Calculated properties

TASK on r2SCAN geometries predicts that Si-doped In₂O₃ (Ia-3, 6.25% of In sites substituted, 1.9×10²¹ cm⁻³) (uncharged dopants in a regular array, each next to 6 oxygen atoms, r2SCAN lattice as before doping, point symmetry -3 at the dopant, SOC ignored) (remark: not checked against measurements; another form is close in energy, and other methods may prefer it) has a VBM energy of the doped crystal relative to the pristine VBM, after alignment at the host cores of 0.001 eV, a spectral weight retained by the valence band edge of 79 %, a Si contribution to the valence band maximum of 0.1 %, a shift of the conduction band minimum on doping, referenced to the host atomic cores of -0.183 eV, a spectral weight retained by the conduction band edge of 97 % and a percentage contribution of silicon to the conduction band minimum (CBM) of 1.9 %.
TASK on r2SCAN geometries gives ZnO (space group P63mc) doped with 1.2×10²¹ cm⁻³ Al (2.78% of the Zn sublattice) (neutral dopants in a periodic supercell, undoped r2SCAN lattice parameters, without SOC) (remark: not checked against measurements) a VBM energy of the doped crystal relative to the pristine VBM, after alignment at the host cores of -0.034 eV, a spectral weight retained by the valence band edge of 89 %, an Al contribution to the valence band maximum of 0.0 %, a shift of the conduction band minimum on doping, referenced to the host atomic cores of -0.080 eV, a spectral weight retained by the conduction band edge of 100 % and a percentage contribution of aluminum to the conduction band minimum (CBM) of 0.8 %.
LAK on r2SCAN geometries gives Cd-doped InAs (F-43m, 6.6×10²⁰ cm⁻³, 3.7% of In sites substituted) (ordered doping with neutral centers, lattice parameters constrained to undoped r2SCAN+rVV10 values, excluding spin-orbit coupling) (remark: not checked against measurements) a VBM energy of the doped crystal relative to the pristine VBM, after alignment at the host cores of 0.092 eV, a spectral weight retained by the valence band edge of 95 %, a Cd contribution to the valence band maximum of 2.9 %, a shift of the conduction band minimum on doping, referenced to the host atomic cores of 0.069 eV, a spectral weight retained by the conduction band edge of 99 % and a percentage contribution of cadmium to the conduction band minimum (CBM) of 1.0 %.
HSE06 on r2SCAN geometries gives hexagonal GaN (P63mc) in which Si substitutes for 2.08% of the Ga (dopant concentration 9.2×10²⁰ cm⁻³) (neutral dopants in a periodic supercell, undoped r2SCAN lattice parameters, without SOC) (remark: not checked against measurements) a VBM energy of the doped crystal relative to the pristine VBM, after alignment at the host cores of -0.044 eV, a spectral weight retained by the valence band edge of 95 %, a Si contribution to the valence band maximum of 0.2 %, a shift of the conduction band minimum on doping, referenced to the host atomic cores of -0.135 eV, a spectral weight retained by the conduction band edge of 100 % and a percentage contribution of silicon to the conduction band minimum (CBM) of 0.6 %.
TASK on r2SCAN geometries predicts that SnO2 (P42/mnm) with Br on 2.08% of the O sites (1.1×10²¹ cm⁻³) (periodic array of neutral dopants, at the undoped r2SCAN lattice, site symmetry m, no spin-orbit coupling) (remark: not checked against measurements; another form is close in energy, and other methods may prefer it) has a VBM energy of the doped crystal relative to the pristine VBM, after alignment at the host cores of -0.021 eV, a spectral weight retained by the valence band edge of 88 %, a Br contribution to the valence band maximum of 2.3 %, a shift of the conduction band minimum on doping, referenced to the host atomic cores of -0.039 eV, a spectral weight retained by the conduction band edge of 98 % and a percentage contribution of bromine to the conduction band minimum (CBM) of 1.3 %.
r2SCAN predicts that β-Ga₂O₃:Ce (C2/m, [Ce] = 9.5×10²⁰ cm⁻³, on 2.5% of Ga sites) (periodic neutral impurity centers, 6 O in the first coordination shell, pristine r2SCAN lattice vectors, non-SOC calculation) (remark: not checked against measurements; dopant states pin the Fermi level, so the carrier count is an estimate) has a VBM energy of the doped crystal relative to the pristine VBM, after alignment at the host cores of -0.011 eV, a spectral weight retained by the valence band edge of 92 %, a Ce contribution to the valence band maximum of 0.3 %, an Ev(minority spin) − Ev(majority spin) of 0.003 eV, a shift of the conduction band minimum on doping, referenced to the host atomic cores of 0.097 eV and a spectral weight retained by the conduction band edge of 94 %.
r2SCAN gives c-Ge (Fd-3m) at a substitutional Sb doping level of 6.8×10²⁰ cm⁻³ (atomic fraction 1.56%) (periodic neutral impurities, r2SCAN lattice of the undoped host, spin-orbit coupling neglected, conduction band minimum taken at the L point) (remark: not checked against measurements) a VBM energy of the doped crystal relative to the pristine VBM, after alignment at the host cores of -0.054 eV, a spectral weight retained by the valence band edge of 99 %, a Sb contribution to the valence band maximum of 2.3 %, a shift of the conduction band minimum on doping, referenced to the host atomic cores of -0.054 eV, a spectral weight retained by the conduction band edge of 99 % and a percentage contribution of antimony to the conduction band minimum (CBM) of 2.4 %.
r2SCAN predicts that P42/mnm SnO₂ containing 5.7×10²⁰ Ce atoms/cm³ in place of 2.08% of the Sn atoms (neutral dopants in a periodic supercell, undoped r2SCAN lattice parameters, without SOC) (remark: not checked against measurements) has a VBM energy of the doped crystal relative to the pristine VBM, after alignment at the host cores of -0.005 eV, a spectral weight retained by the valence band edge of 99 %, a Ce contribution to the valence band maximum of 0.0 %, a shift of the conduction band minimum on doping, referenced to the host atomic cores of 0.124 eV, a spectral weight retained by the conduction band edge of 94 % and a percentage contribution of cerium to the conduction band minimum (CBM) of 0.2 %.
TASK on r2SCAN geometries predicts that C2/m β-Ga₂O₃ with 8.33% La-for-Ga substitution (3.2×10²¹ dopants per cm³) (periodic neutral impurity centers, 6 O in the first coordination shell, pristine r2SCAN lattice vectors, non-SOC calculation) (remark: not checked against measurements) has a VBM energy of the doped crystal relative to the pristine VBM, after alignment at the host cores of -0.063 eV, a spectral weight retained by the valence band edge of 71 %, a La contribution to the valence band maximum of 1.0 %, a shift of the conduction band minimum on doping, referenced to the host atomic cores of 0.290 eV, a spectral weight retained by the conduction band edge of 82 % and a percentage contribution of lanthanum to the conduction band minimum (CBM) of 1.1 %.
TASK on r2SCAN geometries predicts that SnO₂ (P42/mnm) heavily doped with P to 1.1×10²¹ cm⁻³ (4.17% substitution of Sn) (neutral dopants in a periodic supercell, undoped r2SCAN lattice parameters, without SOC) (remark: not checked against measurements) has a VBM energy of the doped crystal relative to the pristine VBM, after alignment at the host cores of 0.122 eV, a spectral weight retained by the valence band edge of 84 %, a P contribution to the valence band maximum of 0.0 %, a shift of the conduction band minimum on doping, referenced to the host atomic cores of -0.244 eV, a spectral weight retained by the conduction band edge of 96 % and a percentage contribution of phosphorus to the conduction band minimum (CBM) of 2.8 %.
LAK on r2SCAN+rVV10 geometries gives phosphorus-doped 2H-WS₂ (P63/mmc) at a doping level of 5.7×10²⁰ atoms/cm³ (1.56% S-site substitution) (bulk layered compound, periodic impurities in the neutral charge state, lattice vectors from r2SCAN+rVV10 before doping, SOC off) (remark: not checked against measurements) a VBM energy of the doped crystal relative to the pristine VBM, after alignment at the host cores of 0.077 eV, a spectral weight retained by the valence band edge of 96 %, a P contribution to the valence band maximum of 2.3 %, a shift of the conduction band minimum on doping, referenced to the host atomic cores of 0.022 eV, a spectral weight retained by the conduction band edge of 98 % and a percentage contribution of phosphorus to the conduction band minimum (CBM) of 0.2 %.
r2SCAN predicts that InGaZnO₄:W (R3m) at a doping concentration of 7.7×10²⁰ cm⁻³ (6.25% of In replaced) (crystal with Ga and Zn in separate layers, periodic array of neutral dopants, at the undoped r2SCAN lattice, site symmetry 3m, no spin-orbit coupling) (remark: not checked against measurements; dopant states pin the Fermi level, so the carrier count is an estimate) has a VBM energy of the doped crystal relative to the pristine VBM, after alignment at the host cores of 0.000 eV, a spectral weight retained by the valence band edge of 99 %, a W contribution to the valence band maximum of 0.0 %, an Ev(minority spin) − Ev(majority spin) of 0.001 eV, a shift of the conduction band minimum on doping, referenced to the host atomic cores of 0.008 eV and a spectral weight retained by the conduction band edge of 91 %.
r2SCAN predicts that Be-doped InP (F-43m, 6.1×10²⁰ cm⁻³, 3.12% of In sites substituted) (ordered doping with neutral centers, lattice parameters constrained to undoped r2SCAN+rVV10 values, excluding spin-orbit coupling) (remark: not checked against measurements) has a VBM energy of the doped crystal relative to the pristine VBM, after alignment at the host cores of 0.036 eV, a spectral weight retained by the valence band edge of 98 %, a Be contribution to the valence band maximum of 0.3 %, a shift of the conduction band minimum on doping, referenced to the host atomic cores of 0.048 eV, a spectral weight retained by the conduction band edge of 100 % and a percentage contribution of beryllium to the conduction band minimum (CBM) of 0.7 %.
HSE06 on r2SCAN geometries predicts that 3C-SiC (F-43m) with Sb on 6.25% of the Si sites (3.0×10²¹ cm⁻³) (periodic array of neutral dopants, at the undoped r2SCAN lattice, no spin-orbit coupling) (remark: not checked against measurements) has a VBM energy of the doped crystal relative to the pristine VBM, after alignment at the host cores of -0.121 eV, a spectral weight retained by the valence band edge of 97 %, a Sb contribution to the valence band maximum of 3.4 %, a shift of the conduction band minimum on doping, referenced to the host atomic cores of -0.237 eV, a spectral weight retained by the conduction band edge of 98 % and a percentage contribution of antimony to the conduction band minimum (CBM) of 14 %.
r2SCAN gives InGaZnO4 (R3m) with Si on 11.1% of the Ga sites (1.4×10²¹ cm⁻³) (crystal with Ga and Zn in separate layers, periodic array of neutral dopants, at the undoped r2SCAN lattice, no spin-orbit coupling) (remark: not checked against measurements) a VBM energy of the doped crystal relative to the pristine VBM, after alignment at the host cores of -0.071 eV, a spectral weight retained by the valence band edge of 97 %, a Si contribution to the valence band maximum of 0.1 %, a shift of the conduction band minimum on doping, referenced to the host atomic cores of -0.066 eV, a spectral weight retained by the conduction band edge of 99 % and a percentage contribution of silicon to the conduction band minimum (CBM) of 1.3 %.
LAK on r2SCAN geometries gives the 3C polytype of SiC (F-43m) with tellurium substituting for 3.7% of the carbon at a dopant density of 1.8×10²¹ cm⁻³ (neutral dopants in a periodic supercell, undoped r2SCAN lattice parameters, without SOC) (remark: not checked against measurements; its carriers just fill a band of the ordered array, and might be free in a random alloy) a VBM energy of the doped crystal relative to the pristine VBM, after alignment at the host cores of 0.224 eV, a spectral weight retained by the valence band edge of 68 %, a Te contribution to the valence band maximum of 22 %, a shift of the conduction band minimum on doping, referenced to the host atomic cores of -0.491 eV, a spectral weight retained by the conduction band edge of 89 % and a percentage contribution of tellurium to the conduction band minimum (CBM) of 4.9 %.